Simulation summary

rMS-RPBEl gives HfRh3Ge2 (hafnium rhodium germanide) (P63/mmc) a density of states within about 0.4 eV of the Fermi energy of 0.309 states/eV per atom.
TPSS gives a neutral Cd-on-Al antisite defect (Cd_{Al}) (site 1 of 2) in CdAl2SnO6 (cadmium aluminum tin oxide) (R3) (40-atom host supercell) a total magnetization of the cell of 1 Bohr magnetons and a largest atomic spin magnetic moment of 0.110 Bohr magnetons.
PBEsol predicts that B2 RuTi has a density of states within about 0.4 eV of the Fermi energy of 0.292 states/eV per atom.
r2SCAN predicts that a neutral Sc interstitial in ScPd5S (P4/mmm) (28-atom cell, from the pure elements) (remark: doubtful) has a formation energy E_f of -0.53 eV.
r2SCAN+rVV10 predicts that the (100) surface of SnSi3 (tin silicide) (Pmmn) (H-terminated 12.1 Å slab) has a calculated band gap of 1.24 eV.
PBEsol gives a neutral Co vacancy (site 2 of 3) in Co6AlGe (P4/mmm) (32-atom cell) a density of states within about 0.4 eV of the Fermi energy of 1.156 states/eV per atom, a spin polarisation in the vicinity of the Fermi level of -57.40 % and a largest atomic spin magnetic moment of 1.678 Bohr magnetons.
HSE06 gives a substitutional Se impurity at the As site (Se_{As}) in Ga5In2As2Sb5 (Imm2) (1-in-4 replacement) (remark: doubtful) a substitutional energy of 0.28 eV.
r2SCAN+rVV10 predicts that the (11-20) surface of TiPdGe (titanium palladium germanide) (P-6m2) (film thickness 4.3 Å) has an E_vac − EF of 4.64 eV.